DFT results

L12 ScRh₃ (110) on top of monoclinic MoTe₂ (001) | r²SCAN+rVV10 | work of separation per unit area: 1.98 J/m² | shortest interatomic distance across the interface: 2.50 Å | work function of ScRh₃ minus that of MoTe₂: -0.390 eV
β-BeO₂H₂ (011) on top of cubic LiBr (100) | r²SCAN+rVV10 | work of separation per unit area: 0.429 J/m² | shortest interatomic distance across the interface: 1.89 Å | dipole potential step across the interface: -0.708 eV
tetragonal Rb₂CaH₄ (001) on top of cubic SrSe (100) | r²SCAN+rVV10 | work of separation per unit area: 0.584 J/m² | shortest interatomic distance across the interface: 2.82 Å | dipole potential step across the interface: -1.45 eV
face-centered cubic Au (111) on top of rhombohedral GeTe (112̄0) | r²SCAN+rVV10 (remark: this method failed a lab check: work of separation) | work of separation per unit area: 1.10 J/m²
tetragonal Ta₂Ni (110) on top of zircon-type ZrSiO₄ (110) | r²SCAN+rVV10 (remark: this method failed a lab check: work of separation) | work of separation per unit area: 2.14 J/m²
cubic GeTe (100) on top of cubic CaO (100) | r²SCAN+rVV10 | work of separation per unit area: 0.571 J/m² | shortest interatomic distance across the interface: 1.86 Å | dipole potential step across the interface: 1.60 eV
cubic ZrC (100) on top of tetragonal Cu₂WS₄ (001) | r²SCAN+rVV10 (remark: this method failed a lab check: work of separation) | work of separation per unit area: 0.490 J/m²
cubic RuAl (110) on top of hexagonal V₂AlC (101̄0) | r²SCAN+rVV10 | work of separation per unit area: 2.93 J/m² | shortest interatomic distance across the interface: 2.59 Å | work function of RuAl minus that of V₂AlC: 0.461 eV
rhombohedral As (0001) on top of B1 KF (100), fit 2 | r²SCAN+rVV10 (remark: this method failed a lab check: work of separation) | work of separation per unit area: 0.191 J/m²
body-centered cubic Nb (100) on top of cubic LaN (100) | r²SCAN+rVV10 (remark: this method failed a lab check: work of separation) | work of separation per unit area: 2.45 J/m²
pyroxene-type BiGaO₃ (001) on top of trigonal Si₃N₄ (101̄0) | r²SCAN+rVV10 | work of separation per unit area: 2.43 J/m² | shortest interatomic distance across the interface: 1.62 Å | dipole potential step across the interface: -1.09 eV
tetragonal NbTe₄ (110) on top of cubic AuZn (110), fit 3 | r²SCAN+rVV10 | work of separation per unit area: 0.751 J/m² | shortest interatomic distance across the interface: 2.58 Å | work function of NbTe₄ minus that of AuZn: -0.973 eV